Calculated properties

With r²SCAN, we obtain for intergranular diffusion of Ag along the Σ5 (310)[001] symmetrical tilt boundary in fcc Rh (remark: this method missed its lab check) an energy difference between substitutional Ag and the most stable state of Ag there of 0.00 eV, a relative energy of the substitutional Ag–vacancy pair on Rh sites, referenced to the most stable Ag state there of 1.14 eV and an energy of interstitial or interstitialcy Ag above the most favourable Ag configuration there of 1.03 eV.